Simulation summary

DFT (r2SCAN) run on LaPdIn₂ [Cmcm] finished: √⟨u_a²⟩ of La at 298 K = 0.097 angstrom, b-axis RMS displacement of La at 298 K = 0.104 angstrom, rms thermal displacement of La atoms parallel to c at 298 K = 0.104 angstrom, √⟨u_a²⟩ of Pd at 298 K = 0.098 angstrom, b-axis RMS displacement of Pd at 298 K = 0.109 angstrom, rms thermal displacement of Pd atoms parallel to c at 298 K = 0.103 angstrom